r²SCAN predicts that Cr substituting for Mn in MnBiVO5 (P1) (1 in 4) (remark: doubtful: the cell isn't fully relaxed) has a total spin moment per cell of 1 μB and a largest local magnetic moment (spin contribution) of 4.240 μB.
GGA-PBEsol gives gold incorporated on the cadmium sublattice (AuCd) (site 1 of 4) in monoclinic Mg3Cd4S6Se (Cm, #8) (1 of 8 replaced) a total spin moment per cell of 0.995 μB and a largest local magnetic moment (spin contribution) of 0.189 μB.
HSE12s gives P substituting for S in NpOS (P4/nmm) (1 in 8) a total spin moment per cell of 23 μB and a largest local magnetic moment (spin contribution) of 2.780 μB.
GGA-PBEsol predicts that a neutral copper interstitial defect (Cu(i)) in monoclinic MgZn4S3Te2 (Cm, #8) (30-atom supercell) (remark: doubtful: the moment doesn't fit the electron count, so bands are partly filled on this k-mesh) has a total spin moment per cell of 0.875 μB and a largest local magnetic moment (spin contribution) of 0.063 μB.
optB86b-vdW predicts that antimony incorporated on the manganese sublattice (SbMn) in L21 MnCo2Ge (1 of 8 replaced) (remark: doubtful: the smearing may have much effect on the result) has a total spin moment per cell of 38.12 μB.
LDA gives a neutral chlorine vacancy defect (VCl) (site 1 of 3) in orthorhombic CsAlCl4 (Pnma, #62) (24-atom supercell) a total spin moment per cell of 1.002 μB and a largest local magnetic moment (spin contribution) of 0.179 μB.
v2-sregTM gives indium incorporated on the manganese sublattice (InMn) in tetragonal MnS (I-4m2, #119) (1 of 16 replaced) a total spin moment per cell of 4.003 μB and a largest local magnetic moment (spin contribution) of 4.168 μB.
r²SCAN+rVV10 predicts that cobalt incorporated on the silver sublattice (CoAg) in chalcopyrite AgInTe2 (1 of 8 replaced) (remark: doubtful: the run may have ended in a false, metastable or unconverged electronic or spin state) has a total spin moment per cell of 2.074 μB.
GGA-PBEsol predicts that tellurium incorporated on the niobium sublattice (TeNb) in rhombohedral LiNbO3 (R3c, #161) (dopant: Te, 25%) (remark: doubtful) has a total spin moment per cell of 0.150 μB and a largest local magnetic moment (spin contribution) of 0.021 μB.
r²SCAN predicts that a neutral titanium-on-silver antisite defect (TiAg) (site 2 of 2) in orthorhombic K2Ag2TiSe4 (C222, #21) (36-atom supercell) has a total spin moment per cell of 1 μB and a largest local magnetic moment (spin contribution) of 0.435 μB.
r²SCAN+rVV10 predicts that a neutral oxygen vacancy defect (VO) in monoclinic TaOCl2Br (C2/m, #12) (30-atom supercell) has a total spin moment per cell of 2 μB and a largest local magnetic moment (spin contribution) of 0.260 μB.
LDA predicts that a neutral rubidium vacancy defect (Va(Rb)) in hexagonal RbVBr3 (P63/mmc, #194) (30-atom supercell) (remark: doubtful: the moment doesn't fit the electron count, so bands are partly filled on this k-mesh) has a total spin moment per cell of 14 μB and a largest local magnetic moment (spin contribution) of 2.199 μB.
AM05 predicts that triclinic NbGa5Se9 (P1, #1) (two widely spaced dopants) has a total spin moment per cell of 4 μB and a largest local magnetic moment (spin contribution) of 1.456 μB.
LDA gives chlorine incorporated on the oxygen sublattice (ClO) (site 1 of 3) in monoclinic NaPb2O6I (P21/c, #14) (1 of 24 replaced) a total spin moment per cell of 1 μB and a largest local magnetic moment (spin contribution) of 0.185 μB.
GGA-PBEsol gives a neutral hafnium-on-yttrium antisite defect (HfY) in cubic YHfCo4 (F-43m, #216) (24-atom supercell) (remark: doubtful: two programs disagree under PBEsol) a total spin moment per cell of 8.692 μB.
HISS gives S substituting for Se (next to 3 Cr and 1 Mn) in AgCr4MnSe8 (I-4m2) (1 in 16) a total spin moment per cell of 32.01 μB and a largest local magnetic moment (spin contribution) of 4.487 μB.
GGA-PBEsol gives a neutral rubidium self-interstitial (Rb(i)) in trigonal RbInMo2O8 (P-3m1, #164) (36-atom supercell) a total spin moment per cell of 1 μB and a largest local magnetic moment (spin contribution) of 0.075 μB.
r²SCAN predicts that a neutral arsenic vacancy defect (VAs) (site 1 of 2) in hexagonal In3PAs2 (P63mc, #186) (36-atom supercell) (remark: doubtful) has a total spin moment per cell of 0.333 μB and a largest local magnetic moment (spin contribution) of 0.039 μB.
rev-vdW-DF2 gives indium incorporated on the lead sublattice (InPb) in trigonal Pb2Bi2Se5 (P-3m1, #164) (1 of 8 replaced) (remark: doubtful: the moment doesn't fit the electron count, so bands are partly filled on this k-mesh) a total spin moment per cell of 0.552 μB and a largest local magnetic moment (spin contribution) of 0.104 μB.
HSEsol gives a neutral Mg-on-Au antisite (site 2 of 5) in MgMnAu14 (P4/mmm) (32-atom cell) a total spin moment per cell of 9.333 μB and a largest local magnetic moment (spin contribution) of 4.599 μB.
mBEEF gives lead incorporated on the aluminum sublattice (PbAl) in a sheet of AlCl3 (1 of 8 replaced) a total spin moment per cell of 1 μB and a largest local magnetic moment (spin contribution) of 0.248 μB.
HISS gives a neutral cobalt self-interstitial (Co(i)) in orthorhombic CoZnSnO4 (Imma, #74) (28-atom supercell) a total spin moment per cell of 13.79 μB and a largest local magnetic moment (spin contribution) of 2.665 μB.
r²SCAN gives gold incorporated on the silicon sublattice (AuSi) in zincblende SiGe (F-43m, #216) (dopant: Au, 12.5%) (remark: doubtful) a total spin moment per cell of 0.282 μB and a largest local magnetic moment (spin contribution) of 0.039 μB.
r²SCAN+D3(BJ)-ATM gives gallium incorporated on the tungsten sublattice (GaW) in monoclinic ZnWO4 (P2/c, #13) (dopant: Ga, 12.5%) a total spin moment per cell of 3 μB and a largest local magnetic moment (spin contribution) of 0.809 μB.